First-principles data

Cu6Ge (R-3m) by PET-MAD-S 1.6 (machine-learned potential) (remark: without LO-TO splitting) → highest Γ-point phonon frequency 220 cm-1
Cu2SrSnSe4 (I-42m), P = 6 GPa by PET-OMAD-S (machine-learned potential) → average volume per atom 21.2 Å3/atom